crystal; space group; measured; functional; remark; enthalpy of formation [eV per atom]
LiCN (lithium cyanide); R3m; LiCN (Pnma): formation enthalpy -121 kJ/mol; DFT-LDA; doubtful: it includes the strain energy of another functional's geometry; -0.23